According to optB88-vdW, an Ir-for-Ti substitution (IrTi) in ilmenite-type ZnTiO3 (25% Ir doping) has a M_tot per cell of 0.997 Bohr magnetons and a highest spin magnetic moment among all atomic sites of 0.574 Bohr magnetons.